DFT results

With ωB97X-D3(BJ), we obtain for gaseous Ge(NMe2)4⁺ (doublet, cation of: tetrakis(dimethylamino)germane) a Hirshfeld partial charge on germanium of 0.57 e, a minimum Hirshfeld charge of any NMe2 ligand of -0.01 e, a highest charge on one dimethylamino ligand from Hirshfeld population analysis of 0.40 e, an integrated spin density on the Ge atom (Hirshfeld partitioning) of 0.01, a minimum Hirshfeld-partitioned net spin population of an N(CH₃)₂ ligand of 0.00 and a highest dimethylamido-group spin population (Hirshfeld) of 0.83.
With ωB97X-D3(BJ), we obtain for gaseous GeH(NMe2)⁺ (doublet, cation of: (dimethylamido)hydridogermanium) a Hirshfeld partial charge on germanium of 0.69 e, a Hirshfeld (stockholder) charge of the terminal H directly attached to the central Ge of 0.05 e, a sum of Hirshfeld atomic charges in the dimethylamido ligand of 0.25 e, an integrated spin density on the Ge atom (Hirshfeld partitioning) of 0.76, a Hirshfeld Nα − Nβ for the terminal H on the central Ge of 0.16 and a Hirshfeld spin population on the dimethylamido ligand of 0.09.
With ωB97X-D3(BJ), we obtain for gaseous GeH2(NMe2)2⁺ (doublet, cation of: bis(dimethylamino)germane) a Hirshfeld partial charge on germanium of 0.50 e, a stockholder (Hirshfeld) charge on each H atom attached solely to the central Ge of -0.01 e, a minimum Hirshfeld charge of any NMe2 ligand of 0.04 e, a highest charge on one dimethylamino ligand from Hirshfeld population analysis of 0.49 e, an integrated spin density on the Ge atom (Hirshfeld partitioning) of 0.03 and a Hirshfeld spin population on each terminal H atom bonded to the central Ge of 0.01.
Calculations on gaseous GeF2(OH)2⁺ (doublet, cation of: difluorodihydroxygermane) with ωB97X-D3(BJ) yield a Hirshfeld partial charge on germanium of 0.87 e, a q_Hirshfeld per F atom of -0.14 e, a minimum Hirshfeld fragment charge q(OH) of one hydroxo ligand of 0.01 e, a maximum Hirshfeld group charge q(OH) of an individual hydroxo ligand of 0.39 e, an integrated spin density on the Ge atom (Hirshfeld partitioning) of 0.02 and a Hirshfeld spin population ρ_spin of each F of 0.00.
With ωB97X-D3(BJ), we obtain for gaseous GeI2 (name: diiodogermylene) a Hirshfeld partial charge on germanium of 0.26 e and a q_Hirshfeld per I atom of -0.13 e.
With ωB97X-D3(BJ), we obtain for gaseous GeEtCl3⁻ (doublet, anion of: trichloro(ethyl)germane) a Hirshfeld partial charge on germanium of 0.23 e, a Hirshfeld fragment charge of C2H5 of -0.19 e, a least positive Hirshfeld charge at a single Cl center of -0.38 e, a highest net charge on an individual chlorine atom from Hirshfeld population analysis of -0.28 e, an integrated spin density on the Ge atom (Hirshfeld partitioning) of 0.47 and a Hirshfeld spin on the Et ligand of 0.07.
With ωB97X-D3(BJ), we obtain for gaseous GeMeBr (name: bromo(methyl)germanium) a Hirshfeld partial charge on germanium of 0.30 e, a Hirshfeld charge on the CH₃ ligand of -0.11 e and a Hirshfeld partial charge on bromine of -0.19 e.
Calculations on gaseous GeCl2(NCMe)⁺ (doublet, cation of: (acetonitrile)dichlorogermanium) with ωB97X-D3(BJ) yield a Hirshfeld partial charge on germanium of 0.56 e, a q_Hirshfeld per Cl atom of -0.01 e, a Hirshfeld charge on the acetonitrile ligand of 0.47 e, an integrated spin density on the Ge atom (Hirshfeld partitioning) of 0.61, a Hirshfeld spin population ρ_spin of each Cl of 0.16 and a Hirshfeld spin population on the acetonitrile ligand of 0.07.
Calculations on gaseous Ge(NH2)⁻ (triplet, anion of: amidogermanium) with ωB97X-D3(BJ) yield a Hirshfeld partial charge on germanium of -0.66 e, a total Hirshfeld charge of the coordinated NH2 group of -0.34 e, an integrated spin density on the Ge atom (Hirshfeld partitioning) of 1.83 and a Hirshfeld spin density on the amido ligand of 0.17.
Calculations on gaseous Ge(OEt)4 (name: tetraethoxygermane) with ωB97X-D3(BJ) yield a Hirshfeld partial charge on germanium of 0.63 e and a Hirshfeld charge on each ethoxo ligand of -0.16 e.
Calculations on gaseous GeCpCl3⁺ (doublet, cation of: trichloro(cyclopentadienyl)germane) with ωB97X-D3(BJ) yield a Hirshfeld partial charge on germanium of 0.45 e, a Hirshfeld partial charge on the cyclopentadienyl (Cp) ligand of 0.72 e, a q_Hirshfeld per Cl atom of -0.05 e, an integrated spin density on the Ge atom (Hirshfeld partitioning) of 0.01, a Hirshfeld spin population ρs(Cp) of 0.97 and a Hirshfeld spin population ρ_spin of each Cl of 0.00.
Calculations on gaseous GeF2(NH2)⁻ (singlet, anion of: amidodifluorogermanium) with ωB97X-D3(BJ) yield a Hirshfeld partial charge on germanium of 0.04 e, a least positive Hirshfeld charge at a single F center of -0.38 e, a highest net charge on an individual fluorine atom from Hirshfeld population analysis of -0.36 e and a total Hirshfeld charge of the coordinated NH2 group of -0.30 e.
Calculations on gaseous Ge(OMe)4 (name: tetramethoxygermane) with ωB97X-D3(BJ) yield a Hirshfeld partial charge on germanium of 0.64 e and a q_Hirshfeld per OCH₃ ligand of -0.16 e.